crystal	symmetry	system	method	remark	mean electron mass [electron masses]	experiment
half-Heusler TiCoSb	-	+2.4% biaxial strain in the (001) plane	GLLB-SC	doubtful	1.42	-
zinc blende CdS	-	+1.2% biaxial strain in the (001) plane	PBEsol+D3	-	0.12	unstrained CdS (wurtzite, P63mc): electron mass = 0.208 m_e
antifluorite Na₂Te	-	-1.6% biaxial strain in the (001) plane	WC	-	0.22	-
BeZnS2	P-4m2	-2.4% uniaxial strain along [001]	DFT-PBEsol	-	0.52	-
AlN	F4̄3m	-	DFT-PBEsol	-	0.37	-
alpha-NaFeO2-type KBiS₂	-	-	revPBE	-	0.26	-
SrFI	P4/nmm	on the lattice of BaFI	DFT-PBEsol	-	0.29	-
AlBAs₂	R3m	-	DFT-PBE	-	0.12	-
KMgH₃	Pm3̄m	-2.25% uniaxial strain along [111], other dimensions held	PBE+D3(BJ)	-	0.36	-
antifluorite Rb₂Se	Fm3̄m	-1.5% biaxial strain in the (001) plane	DFT (r2SCAN)	-	0.33	-
c-BAs	-	+2.4% biaxial strain in the (111) plane	DFT (r2SCAN)	-	0.31	-
zinc blende BeTe	-	-2% uniaxial strain along [111]	mBJ	-	0.40	-